First-principles data

r2SCAN+rVV10 gives initially bare Cu(111), after adsorbing 13.7 O per nm² (0.66 nm² cell) (remark: a rebuilt layer, which a real surface needn't reach; from a provisional projection) a pre-modification mean ICOHP of intact back bonds to Cu for lifted surface Cu coordinated by 2 added O of -0.92 eV and a ⟨ICOHP⟩ of intact backbonds to Cu after modification (lifted surface Cu bound to 2 added O) of -0.36 eV.